Computed values

Within r²SCAN, ordered Mg0.125Zn0.875S [I-42m, #121] is found to have a density of 3.850 g/cc, a mean nearest-neighbour (NN) spacing of 2.341 Å, a unit-cell edge length a of 5.420 Å, a c lattice constant of 21.68 Å and a mean bond length between the S site and its 4 nearest neighbours of 2.347 Å. Within HSE, RbPbIBr2 [Cmc21] is found to have a calculated VBM–CBM gap of 3.54 eV. Within PET-MAD-S 1.6 (machine-learned potential), Ru4ZnGa5 [P4/mmm] is found to have a cell volume per atom of 13.8 Å³ per atom. C6H14O5 [C2, #5] (at 1.5 GPa) was studied in mBEEF, where its hole conductivity effective mass (directional harmonic mean) equals 2.235 m₀. Rb2Sn2PBi [P3m1, #156] was studied in GGA-PBEsol (remark: without LO-TO splitting), where its highest-frequency Γ mode without LO–TO splitting equals 255 cm-1. Within r²SCAN, Mo5CrN6 [C2/m, #12] (on the lattice of Hf5CrN6) (remark: doubtful) is found to have a density of states within about 0.4 eV of the Fermi energy of 0.530 states/eV per atom, an electron spin polarization in an energy window around E_F of 4.02 % and a largest single-site spin moment (m_max) of 2.738 μ_B. In2S2Te [Immm, #71] was studied in SevenNet-l3i5 (machine-learned potential), where its incompressibility equals 34 GPa. Ti4MoAl3 [P4/mmm, #123] was studied in r²SCAN, where its density equals 4.774 g/cc, its mean nearest-neighbour (NN) spacing equals 2.742 Å, its unit-cell edge length a equals 3.272 Å, its c lattice constant equals 11.97 Å and its mean bond length between the Al site and its 8 nearest neighbours equals 2.767 Å. Within MS1, K2CdSiTe4 [I-42m, #121] (+3% biaxial strain in the (110) plane, other dimensions held) is found to have a calculated VBM–CBM gap of 1.70 eV. K2LiScBr6 [I4/m, #87] (+0.75% biaxial strain in the (001) plane) was studied in PET-OMat-S (machine-learned potential), where its strain-induced change in total energy equals 0.228 meV per atom and its half-trace of the in-plane stress tensor (compression negative) equals 0.158 GPa. CuNCO [Cm] was studied in rVV10 (remark: doubtful), where its hole conductivity effective mass (directional harmonic mean) equals 5.176 m₀. HfZnGa2 [P4/mmm, #123] was studied in GGA-PBEsol, where its lowest optical phonon frequency at Γ (imaginary shown as negative) equals 116.1 cm-1. Within GGA-PBEsol, TaN [P63mc, #186] is found to have a density of states within about 0.2 eV of the Fermi energy of 0.225 states/eV per atom and an energy relative to the WC-type phase of 450.9 meV per atom. Within GGA-PBEsol, Ga6AsSb5 [Pmm2, #25] is found to have a cell volume per atom of 27.6 Å³ per atom. Within GGA-PBEsol, Cs3RbOI2 [Immm, #71] (+1% biaxial strain in the (001) plane) is found to have a calculated minimum direct energy gap of 0.984 eV. Within HSE, SrRuFeO6 [P312] is found to have a largest single-site spin moment (m_max) of 2.750 μ_B. Within r²SCAN, In5GaP4Sb2 [Pmm2, #25] is found to have a cell volume per atom of 27.6 Å³ per atom. Within GGA-PBEsol, WNi7 [I4/mmm, #139] (on the lattice of WPd7) is found to have a net spin moment of 0.20 Bohr magnetons per atom. Within LDA, BaSn2Te3 [P-3m1, #164] (P3m1 order with 33% unlike pairs) is found to have a calculated VBM–CBM gap of 0.65 eV. tetragonal KNbO3 (+2% biaxial strain in the (110) plane) was studied in GLLB-SC (remark: doubtful), where its hole conductivity effective mass (directional harmonic mean) equals 1.513 m₀. Sr2RhMnN [P4/mmm, #123] was studied in MACE-MPA-0 (machine-learned potential), where its lowest optical phonon frequency at Γ (imaginary shown as negative) equals 27.28 cm-1. H8P2ClF [F-43m, #216] was studied in PET-MAD-S 1.6+D3(BJ) (machine-learned potential), where its cell volume per atom equals 10.7 Å³ per atom. Cu2ZnY2S5 [Cm, #8] was studied in GGA-PBEsol (remark: doubtful), where its hole conductivity effective mass (directional harmonic mean) equals 1.106 m₀. Within HSE03, Y2S2Se [C2, #5] is found to have a calculated VBM–CBM gap of 2.33 eV. Within vdW-DF2, Sr4Ni3As [Pmm2, #25] is found to have a density of states within about 0.2 eV of the Fermi energy of 0.582 states/eV per atom. Within TPSS, Sr2FeTaO6 [P4/mmm, #123] is found to have a density of states within about 0.2 eV of the Fermi energy of 0.248 states/eV per atom, an electron spin polarization in an energy window around E_F of -50.54 % and a largest single-site spin moment (m_max) of 3.392 μ_B. Ba3NiO4 [R-3c, #167] (+2% uniaxial strain along [0001], other dimensions held) was studied in HSE, where its net spin moment equals 0.25 Bohr magnetons per atom. Within MACE-MPA-0 (machine-learned potential), Sc4RhPd2Ga [R-3m, #166] is found to have a cell volume per atom of 18.1 Å³ per atom. HgSnSe [P4/nmm, #129] was studied in GGA-PBEsol, where its formation enthalpy equals -0.29 eV/atom. Within GGA-PBEsol, MnNiSi [Cm, #8] is found to have a mean bond length between the Ni site and its 8 nearest neighbours of 2.453 Å. SmScP2 [R-3m, #166] was studied in r²SCAN, where its net spin moment equals 1.28 Bohr magnetons per atom. Within LDA, Ru is found to have a density of states within about 0.2 eV of the Fermi energy of 0.741 states/eV per atom and an avg. Fermi velocity v_F of 7.212 10⁵ m/s.